{"compound": "amorphous InGaZnO4 cooled from the melt at 3 K/ps", "system": "O atom (bonded to 2 In, 1 Ga and 1 Zn; 2.55 Å from the defect) at an O vacancy holding two H (charge 0; as two H on metals; the missing O was bonded to 3 In and 1 Zn; nearest metals Zn at 1.9 Å, In at 2.2 Å, In at 2.2 Å, In at 2.3 Å and Ga at 3.1 Å)", "method": "LAK on r²SCAN geometries", "remark": "such values missed their lab check; a learned potential made the glass", "C_Q (e²qQ/h) of ¹⁷O [MHz]": -2.00}